First-principles data

a Si vacancy near the interface of Al2O3 on 4H-SiC(0001), 0.8 Å into the 4H-SiC from interface 1, the Si face, (0001), of 4H-SiC against Al2O3, at a site bonded to 3 C + 1 O, Fermi level at the VBM of 4H-SiC, against Si
functional: HISS
remark: one site in one model; the defect moves or rebonds away from this site; not converged with the cell's size; not checked against measurements
E^f (q = -3): 13.75 eV
E^f (q = -4): 15.29 eV